Task: estimate the G0W0@ωB97X-D3(BJ)//ωB97X-D3(BJ) result for gaseous Pt(CO)2(SMe2) (name: dicarbonyl(dimethyl sulfide)platinum) (remark: not checked against measurements).
Answer: BE of occupied level 7 (levels counted from the highest, degeneracies grouped) 13.0 eV, BE of occupied level 8 (levels counted from the highest, degeneracies grouped) 13.6 eV, BE of occupied level 9 (levels counted from the highest, degeneracies grouped) 15.0 eV, BE of occupied level 10 (levels counted from the highest, degeneracies grouped) 15.2 eV, BE of occupied level 11 (levels counted from the highest, degeneracies grouped) 15.3 eV and BE of occupied level 12 (levels counted from the highest, degeneracies grouped) 15.4 eV

Q: What does HSE06 give for an interstitial H atom complexed with W incorporated on the Hf sublattice (H<sub>i</sub>–W<sub>Hf</sub>) in m-hafnium dioxide (net spin 2 μB at charge -1 and 1 μB at charge -2, in a metastable form at charge -2) (remark: such energies were too low in their lab check)?
A: The vertical photoionization energy for electron emission from charge state -2 is 1.36 eV.